Simulation summary

With hybrid DFT (HSE06), we obtain for Cs2AgIrCl6 (P-3m1) a calculated energy band gap of 3.38 eV.